We ran r2SCAN+rVV10 on the band of the wag of CH2 bonded to C and N (mixed with the umbrella of CH3 bonded to C; 2 modes per cell) at the reacting site before the step O-SiH2(NEt2)* + H2O → O-SiH2(OH)* + HNEt2 (earlier: SiH2(NEt2)2 binds at O-H and loses NEt2 as HNEt2) on amorphous InGaZnO4 surface carrying 6.9 × 10¹⁴ OH/cm² (1.2 nm² supercell) (remark: such values missed their lab check in r2SCAN+rVV10; one small patch, and a learned potential made the glass) and found that its harmonic wavenumber of the band's lowest mode is 1368 cm-1 and its harmonic wavenumber of the band's highest mode is 1399 cm-1.
We ran r2SCAN+rVV10 on the band of the rock of CH3 bonded to Si (mixed with the antisymmetric Si-C stretch of CH3 bonded to Si; the 2nd highest in wavenumber of 3 such; 2 modes per cell) at the reacting site before the step O-SiMe3* + ZrCp(NMe2)3 → O-Zr(C5H5)(NMe2)2* + SiMe3(NMe2) (earlier: SiMe3(NMe2) binds at O-H and loses NMe2 as HNMe2) on α-cristobalite SiO2(101) with 4.9 single silanols per nm² (1.6 nm² cell) (remark: such values missed their lab check in r2SCAN+rVV10) and found that its harmonic wavenumber of the band's lowest mode is 758 cm-1 and its harmonic wavenumber of the band's highest mode is 767 cm-1.
When the band of the N-C stretch of CH2 bonded to C and N (mixed with the N-C stretch of CH3 bonded to N; 2 modes per cell) at the reacting site after the step N-H* + Hf(NEtMe)4 → N-Hf(NEtMe)3* + HNEtMe on saturated AlN(10-10) with one Al–NH2 bond per topmost Al and one N–H bond per topmost N (0.9 nm² supercell) is calculated with r2SCAN+rVV10 (remark: noisy force constants; the product may have lower forms), the harmonic wavenumber of the band's lowest mode is 1144 cm-1, the harmonic wavenumber of the band's highest mode is 1168 cm-1, the harmonic wavenumber (as seen by a field normal to the surface) is 1163 cm-1 and the harmonic wavenumber (as seen by a field parallel to the surface) is 1154 cm-1.
When the band of the rock of CH3 bonded to Mg and Si (mixed with the rock of CH3 bonded to Si; the lower in wavenumber of 2 such; 2 modes per cell) at the reacting site after the step SiMe3(NMe2) → SiMe3* + NMe2* on bare MgO(100) (1.4 nm² cell) is calculated with r2SCAN+rVV10 (remark: such values missed their lab check in r2SCAN+rVV10; the product may have lower forms), the harmonic wavenumber of the band's lowest mode is 689 cm-1 and the harmonic wavenumber of the band's highest mode is 723 cm-1.
We ran r2SCAN+rVV10 on the band of the bend of OH bonded to two Hf (the 3rd highest in wavenumber of 7 such; 2 modes per cell) at the reacting site before the step O-H* + O-Hf(OH)3* → (O)2Hf(OH)2* + H2O (earlier: HfCl4 binds at O-H and loses Cl as HCl, then H2O replaces the grafted group's Cl with OH, releasing HCl (three times)) on hydroxylated monoclinic HfO2(-111), with 2.3 terminal OH and 2.3 bridging OH per nm² (1.3 nm² cell) (remark: such values missed their lab check in r2SCAN+rVV10) and found that its harmonic wavenumber of the band's lowest mode is 832 cm-1 and its harmonic wavenumber of the band's highest mode is 836 cm-1.
We ran r2SCAN+rVV10 on the band of the umbrella of CH3 bonded to Si (3 modes per cell) at the reacting site after the step SiMe3(NMe2) → SiMe3* + NMe2* on bare h-La2O3(0001) (1.2 nm² supercell) (remark: such values missed their lab check in r2SCAN+rVV10; the product may have lower forms) and found that its harmonic wavenumber of the band's lowest mode is 1267 cm-1, its harmonic wavenumber of the band's highest mode is 1279 cm-1, its harmonic wavenumber (as seen by a field normal to the surface) is 1277 cm-1 and its harmonic wavenumber (as seen by a field parallel to the surface) is 1269 cm-1.
We ran r2SCAN+rVV10 on the band of the antisymmetric deformation of CH3 bonded to N (12 modes per cell) at the reacting site after the step N-H* + Hf(NMe2)4 → N-Hf(NMe2)3* + HNMe2 on β-Si3N4(10-10) with 4.5 NH2/nm² and 4.5 NH/nm² (1.3 nm² supercell) (remark: such values missed their lab check in r2SCAN+rVV10; the product may have lower forms) and found that its harmonic wavenumber of the band's lowest mode is 1453 cm-1 and its harmonic wavenumber of the band's highest mode is 1505 cm-1.
When the band of the Al-O stretch of OH bonded to two Al (3 modes per cell) at the reacting site after the step O-SiMe3* + Al2Me6 → O-Al2Me5* + SiMe4 (earlier: SiMe3(NMe2) binds at O-H and loses NMe2 as HNMe2) on hydroxylated α-Al2O3(0001), with 15.3 bridging OH per nm² (1.4 nm² cell) is calculated with r2SCAN+rVV10 (remark: such values missed their lab check in r2SCAN+rVV10; the product may have lower forms; less sure, as it couples to atoms that were held), the harmonic wavenumber of the band's lowest mode is 645 cm-1, the harmonic wavenumber of the band's highest mode is 687 cm-1, the harmonic wavenumber (as seen by a field normal to the surface) is 683 cm-1 and the harmonic wavenumber (as seen by a field parallel to the surface) is 672 cm-1.